| Crystal | Symmetry | System | Functional | Result |
|---|---|---|---|---|
| tetragonal SnZr$_{3}$Ba$_{4}$O$_{12}$ | P4/mmm, #123 | - | DFT (r2SCAN) | softest optical mode frequency at q = 0 (negative if unstable) 62.68 1/cm |
| tetragonal Hf$_{2}$ZrBa$_{3}$O$_{9}$ | P4/mmm, #123 | - | SevenNet-0 (machine-learned potential) | softest optical mode frequency at q = 0 (negative if unstable) 63.82 1/cm |
| hexagonal VC$_{2}$ | P6/mmm, #191 | constrained to the VB$_{2}$ lattice | DFT (PBE) | softest optical mode frequency at q = 0 (negative if unstable) -500.6 1/cm |
| Z phase (CrNbN) | - | -1.5% biaxial strain parallel to (001), zero out-of-plane strain | DFT (PBE) | softest optical mode frequency at q = 0 (negative if unstable) 140.0 1/cm |
| trigonal Mg$_{2}$Ca$_{2}$Li$_{2}$O$_{5}$ | P$\bar{3}$m1, #164 | - | MACE-MPA-0 (machine-learned potential) | softest optical mode frequency at q = 0 (negative if unstable) 120.4 1/cm |
| trigonal ordered Cd$_{0.5}$Zn$_{0.5}$S$_{0.75}$Se$_{0.25}$ | P3m1, #156 | +0.5% equibiaxial strain in (0001) | DFT (PBEsol) | softest optical mode frequency at q = 0 (negative if unstable) 20.97 1/cm |
| rhombohedral ordered LaIn$_{0.5}$Ga$_{0.5}$O$_{3}$ | R3, #146 | - | DFT (PBEsol) | softest optical mode frequency at q = 0 (negative if unstable) 120.2 1/cm |
| trigonal Zn$_{5}$CaO$_{6}$ | P3m1, #156 | - | DFT (PBEsol) | softest optical mode frequency at q = 0 (negative if unstable) 28.46 1/cm |
| monoclinic Cr$_{2}$Cl$_{5}$ | C2/c, #15 | - | MACE-MPA-0 (machine-learned potential) | softest optical mode frequency at q = 0 (negative if unstable) -36.04 1/cm |
| trigonal ordered In$_{2.5}$Ga$_{0.5}$N$_{2}$As | P31m, #157 | - | DFT (r2SCAN) | softest optical mode frequency at q = 0 (negative if unstable) 60.78 1/cm |
| tetragonal PbBa$_{2}$P$_{2}$ | P$\bar{4}$m2, #115 | - | MACE-MPA-0 (machine-learned potential) | softest optical mode frequency at q = 0 (negative if unstable) 33.09 1/cm |
| 4H-carborundum | - | at 5 GPa | Tersoff (force field) | softest optical mode frequency at q = 0 (negative if unstable) 216.3 1/cm |
| monoclinic ordered Ge$_{0.3}$Si$_{0.7}$ | Cm, #8 | - | GFN1-xTB (tight binding) | softest optical mode frequency at q = 0 (negative if unstable) 77.90 1/cm |
| monoclinic TaSi$_{5}$C$_{2}$Ge$_{4}$ | Pm, #6 | - | PET-MAD-S 1.6 (machine-learned potential) | softest optical mode frequency at q = 0 (negative if unstable) 64.42 1/cm |
| orthorhombic ordered Ge$_{0.5}$Si$_{0.5}$O$_{2}$ | Cmmm, #65 | -1% equibiaxial strain in (001) | DFT (PBEsol) | softest optical mode frequency at q = 0 (negative if unstable) 178.5 1/cm; one-third of the trace of the high-frequency dielectric tensor 3.862; long-wavelength refractive index n$_{∞}$ averaged over polarisation directions 1.965 |
| cubic Zn$_{3}$Na$_{2}$Te$_{4}$ | P$\bar{4}$3m, #215 | - | DFT (LDA) | softest optical mode frequency at q = 0 (negative if unstable) 54.56 1/cm |
| orthorhombic ordered Ge$_{0.375}$Si$_{0.625}$ | Amm2, #38 | -0.8% strain applied along the [010] axis | DFT (LDA) | softest optical mode frequency at q = 0 (negative if unstable) 75.80 1/cm |
| monoclinic Cu$_{3}$NaS$_{2}$ | C2/m, #12 | - | DFT (PBEsol) | softest optical mode frequency at q = 0 (negative if unstable) 37.82 1/cm |
| trigonal strontium disilicide (SrSi$_{2}$) | P$\bar{3}$m1, #164 | - | DFT (PBE) | softest optical mode frequency at q = 0 (negative if unstable) 146.4 1/cm |
| hcp elemental terbium | - | - | SevenNet-0 (machine-learned potential) | softest optical mode frequency at q = 0 (negative if unstable) 41.65 1/cm |
| cubic Li$_{2}$AgSb | Fm$\bar{3}$m, #225 | - | DFT (r2SCAN) | softest optical mode frequency at q = 0 (negative if unstable) 53.43 1/cm |
| IrPdNi2Si4 | Pm | - | PET-OMat-S (machine-learned potential) | softest optical mode frequency at q = 0 (negative if unstable) 114.4 1/cm |
| cubic Cu$_{2}$AgSb | F$\bar{4}$3m, #216 | at 6 GPa | DFT (PBEsol) | softest optical mode frequency at q = 0 (negative if unstable) 85.43 1/cm |
| orthorhombic Ga$_{3}$PAsSb | Imm2, #44 | constrained to the In$_{3}$PAsSb lattice | PET-OMat-S (machine-learned potential) | softest optical mode frequency at q = 0 (negative if unstable) 62.72 1/cm |